Simulation summary

diamond (carbon), substitutional zirconium impurity (Zr_C), charge +1, spin 1/2, about Cs symmetry, nucleus: C with 4 C at 1.51 to 1.54 Å, 3.61 Å from the atom with the most spin, mean of 2 alike | HSE06 hybrid DFT | principal ¹³C hyperfine coupling constant of smallest magnitude: 5.84 MHz | ¹³C hyperfine tensor eigenvalue with the second-largest absolute value: 6.04 MHz | largest-magnitude principal value of the ¹³C hyperfine tensor: 10.2 MHz | core spin-polarisation contribution to the ¹³C Fermi contact term: -1.08 MHz